Computed values

PET-MAD-S 1.6 (machine-learned potential) run on matlockite (PbFCl) (P4/nmm) finished: energy of formation = -2.06 eV per atom [measured: formation enthalpy -534 kJ/mol (tetragonal)]